gas-phase reaction Al(EtCp)(CH3)2 → Al(CH3)2 + EtCp by PBE0-D3(BJ) (remark: not checked against measurements) → ΔH_r(T = 298 K) 318.0 kJ mol⁻¹, reaction entropy at 298 K and 1 bar 186 J/(mol K)
gas-phase reaction Cr(hfac)3 + H2O → Cr(OH)(hfac)2 + Hhfac, hfac: hexafluoroacetylacetonato by ωB97M-V//PBE0-D3(BJ) (remark: not checked against measurements) → 298 K reaction enthalpy 148.3 kJ mol⁻¹, Gibbs free energy of reaction at 298 K and 1 bar 125 kJ mol⁻¹, Gibbs free energy of reaction at 500 K and 1 bar 108 kJ mol⁻¹, Gibbs free energy of reaction at 700 K and 1 bar 91 kJ mol⁻¹
the gas-phase reaction Bi(NEtMe)3 → Bi(NHMe)(NEtMe)2 + C2H4 by CCSD(T)//PBE0-D3(BJ) (remark: not checked against measurements) → 298 K reaction enthalpy 80.2 kJ mol⁻¹
gas-phase reaction Zr(OMe)3(OtBu) → Zr(OH)(OMe)3 + Me2C=CH2 by r2SCAN-D4//PBE0-D3(BJ) (remark: not checked against measurements) → 298 K reaction enthalpy 73.9 kJ mol⁻¹